Calculations on gaseous NiCl2(OMe2) (name: dichloro(dimethyl ether)nickel) with B2GP-PLYP-D3(BJ)//ωB97X-D3(BJ) (remark: not checked against measurements; a ground state's spin is unsure) yield an adiabatic ionization energy of 9.81 eV.

Calculations on the aqueous [Ge(C₆H₄O₇)(OH)₂(H₂O)]²⁻ ion (octahedral, singlet, ligand bound by 1 alcohol O and 2 carboxyl O; ligand, in any protonation state: citrate) with B3LYP-D4/C-PCM with no outer waters yield a highest harmonic wavenumber of 3803 cm-1.

With DFT (r2SCAN), we obtain for a Ga atom (neighbours O at 1.84, 1.84, 1.85 and 1.86 Å; nearest metal Ga at 3.09 Å; 4.5 Å from the defect) at an O vacancy holding one H (charge 0; as H on metal; the missing O was bonded to 3 Ga; nearest metals Ga at 1.8 Å, Ga at 2.0 Å, Ga at 2.2 Å, Ga at 3.2 Å and Ga at 3.3 Å) in Ga₂O₃ in the amorphous phase (remark: a learned potential made the glass; this form is never the stable one in HSE06) a net s spin on the atom (in its PAW sphere) of 0.006 electrons, a net p spin on the atom (in its PAW sphere) of 0.004 electrons and a net d spin on the atom (in its PAW sphere) of 0.001 electrons.

Calculations on atomic Cl adsorbed on fluorinated monoclinic ZrO2(001), with 7.5 bridging F per nm² (coverage of 0.93 nm⁻²) with r²SCAN+rVV10 (remark: not checked against measurements) yield an adsorption energy (negative if bound) of -1.10 eV and an adsorption energy (against half a free Cl2 molecule) of 0.21 eV.

With ωB97M-V/C-PCM//B3LYP-D4, we obtain for rupture of the Ta–O linkage of TaO(OH)₂-OTaO(OH)₂ (a molecular model of Ta₂O₅) in water on attack by HO₂⁻ (whose O–O linkage stays intact) (1 M etchant, 3 more waters treated explicitly, bond from the metal to the incoming group forms first) (remark: this method missed its lab check; no saddle was found, so a constrained structure stands in for it; in ωB97M-V/SMD it lies below a neighboring minimum, so is no barrier from that side; includes the metal's uptake of water; the metal may hold too few waters; forms with a further bridge, which can be much lower, were left out) a Gibbs energy of the fourth transition state relative to the separated reactants (Ta-O breaks, 25 °C) of -127.9 kJ/mol.

With DFT (r2SCAN), we obtain for wurtzite-type Al₀.₈₃Sc₀.₁₇N with gadolinium substituted on 12.5% of the cation sites (zero pressure, single Al₃₄Sc₈Gd₆N₄₈ SQS realization, uniform (no nucleation or domain walls) switching through the layered hexagonal structure) a spontaneous polarization (half the charge switched along c) of 111.8 μC/cm².

Calculations on wurtzite-structure AlN containing 8.33 at.% calcium and 8.33 at.% zirconium relative to total cations ((0001) film, ε_xx = ε_yy = +3%, single SQS cell (Al₄₀Ca₄Zr₄N₄₈)) with r²SCAN+rVV10 (remark: not checked against measurements) yield a lattice constant a of 3.303 Å and a lattice constant c of 4.916 Å.

Calculations on methoxo(methyl)bis(methylcyclopentadienyl)hafnium adsorbed on amorphous HfO₂ with 6.7 OH/nm² (surface cell area 1.19 nm²) with r²SCAN+rVV10 (remark: one patch of a glass that a learned potential made) yield a shortest distance from the molecule's O to the surface's H of 1.69 Å, an elongation of the molecule's most stretched Hf-O bond on adsorption of 3 % and a net Bader charge of the adsorbed molecule of 0.03 e.

With HISS, we obtain for Si on N's site next to a vacancy of N in β-Si3N4 in P63/m (on the N site with 3 Si neighbours at a mean 1.73 Å and the N site with 3 Si neighbours at a mean 1.74 Å, net spin 1 μB at charge +1 and 0 μB at charge 0, in a metastable form at charge 0) (remark: such values missed their lab check) a relaxation energy (charge +1, from the geometry of charge 0) of 1.01 eV, a Huang Rhys factor (charge +1, from the geometry of charge 0) of 17, an effective phonon energy (charge +1, along the +1/0 configuration coordinate) of 51 meV, a relaxation energy (charge 0, from the geometry of charge +1) of 1.03 eV, a Huang Rhys factor (charge 0, from the geometry of charge +1) of 17 and an effective phonon energy (charge 0, along the +1/0 configuration coordinate) of 55 meV.

With DFT (PBEsol), we obtain for Ag4 cluster on Ag(111) (non-reacted adsorption configuration) (remark: the same calculation in r2SCAN+rVV10 missed its lab check) an energy of the heaped or upright form less the flat-lying form of 0.50 eV.

With HSE06 on r²SCAN+rVV10 geometries, we obtain for Hf₀.₅Zr₀.₅O₂:Ce (Pca2₁, Ce on 6.25% of cation sites) (film orientation (111), biaxial strain +3%, one Hf₁₅Zr₁₅Ce₂O₆₄ SQS, switching path: uniform, via tetragonal) (remark: the tetragonal structure is no minimum here, so the path may pass by others) a computed band gap (at the transition state) of 3.83 eV.

With harmonic transition-state theory on r²SCAN+rVV10//rev-vdW-DF2, we obtain for loss of one F atom from adsorbed RuF₅ to the surface, forming RuF₄* and F*, on Al-terminated RuAl(100) (remark: the same calculation in rev-vdW-DF2 missed its lab check on barriers; it probably has a faster way to split) a log10 of the forward rate constant in s⁻¹ (200 °C) of 6.1, a log10 of the forward rate constant in s⁻¹ (300 °C) of 7.4, a log10 of the forward rate constant in s⁻¹ (400 °C) of 8.3, a log10 of the backward rate constant in s⁻¹ (300 °C, per site at unit coverages) of -8.9 and a log10 of the reaction probability per collision from the gas (300 °C) of 0.0.